{"formula": "Al5CuRu4", "case": "(110) film, about 9 Å thick ({310} on the underlying cubic axes), with Pt for the outermost Ru", "xc": "DFT (PBEsol)", "E_vac − E_F [eV]": 4.54}
{"formula": "tetragonal Ni2PdCo3", "sg": "P4/mmm", "case": "(110) face, 7.1 Å film", "xc": "r2SCAN meta-GGA", "E_surf [J/m2]": 2.08}
{"formula": "Sc2Zn", "sg": "I4/mmm", "xc": "DFT-LDA", "DOS near E_F (about ±0.2 eV) [states/eV per atom]": 1.427, "average v_F [10⁵ m/s]": 1.797}
{"formula": "rhombohedral Mo2V3", "sg": "R-3m", "xc": "MS-B86bl", "remark": "doubtful: it includes the strain energy of another functional's geometry", "enthalpy of formation [eV atom⁻¹]": -0.13}
{"formula": "tetragonal SnHf8", "sg": "I4/mmm", "case": "(110) face, 13.4 Å film", "xc": "HSE06 hybrid DFT", "theoretical band-gap energy [eV]": 0.00}
{"formula": "monoclinic GeCu2O4", "sg": "C2/c", "case": "Ge-site Zn, 1 in 4", "xc": "DFT-LDA", "remark": "doubtful: it includes the strain energy of another functional's geometry", "energy of substitution [eV]": 1.38}
{"formula": "orthorhombic GaNiRuMg", "sg": "Pmmm", "xc": "HSEsol", "DOS near E_F (about ±0.4 eV) [states/eV per atom]": 0.270}
{"formula": "orthorhombic BiAu4In2Sb", "sg": "Pmm2", "xc": "PET-OMat-S (machine-learned potential)", "average volume per atom [Å3/atom]": 24.5}
{"formula": "RuRhCoAl", "sg": "P3m1", "case": "(11-20) surface, 5.4 Å film", "xc": "HISS", "DOS near E_F (about ±0.2 eV) [states/eV per atom]": 0.211, "spin polarization around the Fermi energy [%]": 5.54, "largest local spin magnetic moment μ_spin [μB]": 2.421}
{"formula": "tetragonal Cu4Zr6ScY", "sg": "I4mm", "xc": "HSE06 hybrid DFT", "average volume per atom [Å3/atom]": 20.1}
{"formula": "hexagonal AlSr6Sb2", "sg": "P-62m", "case": "(10-10) face, 22.4 Å film", "xc": "BLYP", "remark": "doubtful: it includes the strain energy of another functional's geometry", "E_surf [J/m2]": 0.36}
{"formula": "trigonal Ti4ZrHfN6", "sg": "P3m1", "case": "neutral N interstitial, 48-atom cell, from the pure elements", "xc": "HSE06 hybrid DFT", "remark": "doubtful: it includes the strain energy of another functional's geometry", "defect formation enthalpy ΔH_f [eV]": 4.00}
{"formula": "monoclinic W5Ta", "sg": "C2/m", "case": "(100) face, 9.5 Å film", "xc": "PET-MAD-S 1.6 (machine-learned potential)", "E_surf [J/m2]": 4.16}
{"formula": "tetragonal Zn2Ir2LaB", "sg": "P4/mmm", "case": "neutral La-site vacancy, 24-atom cell", "xc": "r2SCAN meta-GGA", "average outward displacement of the defect's nearest neighbors [Å]": -0.046, "maximum host-atom displacement Δr_max [Å]": 0.170}
{"formula": "YScAl2N4", "sg": "C2/m", "case": "neutral N vacancy (next to 3 Al, 2 Sc and 1 Y), 32-atom cell, from the pure elements", "xc": "HSE06 hybrid DFT", "remark": "doubtful: it includes the strain energy of another functional's geometry", "defect formation enthalpy ΔH_f [eV]": 4.08}
{"formula": "HfTaSe2Te2", "sg": "P-1", "case": "neutral Se-on-Te antisite (next to 1 Hf and 2 Ta), 24-atom cell", "xc": "vdW-DF-cx", "DOS near E_F (about ±0.4 eV) [states/eV per atom]": 0.473}
{"formula": "Pd6Au5Al", "sg": "Immm", "case": "(001) surface, 18.7 Å film", "xc": "DFT (PBEsol)", "E_vac − E_F [eV]": 5.27}
{"formula": "orthorhombic SnTeS4", "sg": "Pmn21", "case": "sheet, 2 layers", "xc": "HSE06+D3(BJ)", "theoretical band-gap energy [eV]": 1.37}
{"formula": "body-centered cubic strontium", "case": "neutral vacancy, 32-atom cell", "xc": "r2SCAN meta-GGA", "DOS near E_F (about ±0.4 eV) [states/eV per atom]": 1.457}
{"formula": "tetragonal InCoRhHf", "sg": "I-4m2", "case": "Rh-site Cu, 1 in 8", "xc": "N12", "remark": "doubtful: it includes the strain energy of another functional's geometry", "energy of substitution [eV]": 1.31}
{"formula": "trigonal Cu3YP2", "sg": "P-3m1", "case": "(11-20) face, 3.9 Å film", "xc": "DFT (PBEsol)", "E_surf [J/m2]": 1.15}
{"formula": "orthorhombic TiTa3Si4", "sg": "Cmc21", "xc": "PET-OMAD-S (machine-learned potential)", "enthalpy of formation [eV atom⁻¹]": -0.62}
{"formula": "rhombohedral AlVSc2O6", "sg": "R3", "xc": "DFT (PBEsol)", "incompressibility [GPa]": 199}
{"formula": "rhombohedral Rh3La2Ge", "sg": "R-3m", "xc": "r2SCAN meta-GGA", "DOS near E_F (about ±0.4 eV) [states/eV per atom]": 0.494}